{"formula": "SrCu4Ag", "sg": "R3m", "xc": "DFT-HSE06", "bulk modulus [GPa]": 58}
{"formula": "tetragonal Ir2LiZr", "sg": "P4/mmm", "xc": "DFT-HSE06", "bulk modulus [GPa]": 185}
{"formula": "orthorhombic Cd2SeTe2Zn", "sg": "C222", "xc": "PET-OMAD-S (machine-learned potential)", "bulk modulus [GPa]": 52}
{"formula": "rhombohedral AlInSe6Zn3", "sg": "R3", "xc": "PET-OMat-S (machine-learned potential)", "bulk modulus [GPa]": 37}
{"formula": "Ti8Mo2NiPt", "sg": "I4/mmm", "xc": "EAM (force field)", "remark": "doubtful: the cell is unstable against strain in DFT", "bulk modulus [GPa]": 139}
{"formula": "cubic CuRhScZr", "sg": "F-43m", "xc": "HISS", "bulk modulus [GPa]": 141}
{"formula": "trigonal ordered GeS0.25Se1.75", "sg": "P3m1", "xc": "rVV10", "bulk modulus [GPa]": 36}
{"formula": "Br2ICl", "sg": "C2/m", "xc": "r²SCAN+D3(BJ)", "bulk modulus [GPa]": 11}
{"formula": "Fe3PtNi2", "sg": "Cmmm", "xc": "DFT-PBEsol", "bulk modulus [GPa]": 222}
{"formula": "cubic F6MgTi", "sg": "Fm-3m", "xc": "PET-MAD-S 1.6+D3(BJ) (machine-learned potential)", "bulk modulus [GPa]": 83}
{"formula": "trigonal Pt2SrYZn2", "sg": "P-3m1", "xc": "DFT-HSE06", "bulk modulus [GPa]": 68}
{"formula": "rhombohedral K2LiSb", "sg": "R3m", "xc": "PET-OMat-S (machine-learned potential)", "bulk modulus [GPa]": 10}
{"formula": "rhombohedral MnZn3Zr2", "sg": "R-3m", "xc": "MACE-MPA-0 (machine-learned potential)", "bulk modulus [GPa]": 93}
{"formula": "rhombohedral BiNaO6Zr2", "sg": "R3", "xc": "HSE03+SOC", "bulk modulus [GPa]": 98}
{"formula": "tetragonal ordered Mg0.8Zn0.2O", "sg": "I4/m", "xc": "DFT-PBEsol", "bulk modulus [GPa]": 166}
{"formula": "trigonal Al2Co2Si", "sg": "P-3m1", "xc": "HISS", "bulk modulus [GPa]": 192}